{"formula": "L10 CoPt", "case": "Cr_Pt center, Cr doping level: 12.5%", "xc": "HSE06", "density of states within about 0.4 eV of the Fermi level [states/eV per atom]": 0.346, "spin polarisation near the Fermi level [%]": -33.61, "net spin moment of the cell [μB]": 23.61, "largest spin moment on one atom [μB]": 3.298}